Calculated properties

r2SCAN run on amorphous InGaZnO4 (cooled at 270 K/ps), O atom (bonded to 1 In, 1 Ga and 2 Zn; to 1 Ga and 2 Zn without the defect; 3.12 Å from the defect) at interstitial H (charge -1; as a hydroxyl; nearest metals Ga at 2.4 Å, In at 2.6 Å, In at 2.6 Å, Zn at 3.0 Å and Ga at 3.2 Å) (remark: such values missed their lab check; a learned potential made the glass; it may ionize in a larger cell; metals trap two of the electrons, and in HSE06 such forms are almost never as stable as charge +1; includes a lasting rearrangement of the glass) finished: C_Q(¹⁷O) = -3.63 MHz, electric field gradient asymmetry parameter = 0.72